Calculated properties

compound	theory	remark	thermodynamic energy threshold E_thr at 0 K [eV]
gas-phase dissociative ionization e⁻ + Hf(NMe2)3(O2CH) → Hf(NMe2)2(O2CH) + NMe2⁺ (rearranged) + 2 e⁻	r²SCAN-D4//ωB97X-D3(BJ)	not checked against measurements	9.96